Rb2NaBr3 [C2/c] was studied in r2SCAN+rVV10, where its volume per atom equals 35 Å³/atom. Within r2SCAN, Sc₄RuCu₃ [P4/mmm] is found to have a G of 47.1 GPa, an E of 123 GPa, a Poisson's ratio σ of 0.31, a density ρ of 5.82 g/cm^3, a bulk modulus of elasticity of 106 GPa and a universal anisotropy index (5G_V/GR + KV/KR − 6) of 0.03. Within HSE06, K₃ScU₂Se₆ [C2/m] is found to have a calculated smallest direct gap of 0.89 eV. Sr₂Pd₂Ga [Fdd2] was studied in r2SCAN, where its CIE 1976 lightness equals 79, its CIELAB a* equals -2, its CIELAB yellow-blue coordinate b* equals 13 and its C* value in CIELAB color space equals 13.